First-principles data

Compound	Space group	Theory	Volume per atom [A^3/atom]
ordered GaTe₀.₅S₀.₅	No. 186	DFT-LDA	24.7